Computed values

cobalt disilicide (CoSi2) (Fm-3m, cubic), Nb_i defect / DFT-r2SCAN (remark: not checked against measurements) / ΔE_f relative to the most stable Nb site (Co-rich limit set by E_f = 0 for a native defect): 0.00 eV / ΔE_f relative to the most stable Nb site (Si-rich limit set by E_f = 0 for a native defect): 0.00 eV / formation energy above that of the most favorable Nb site, for chemical potentials at the middle of their allowed range: 0.00 eV